Calculated properties

- tetragonal Ba$_5$Ag (P4/mmm, No. 123): MACE-MPA-0 (machine-learned potential) volume 54.0 Å³/atom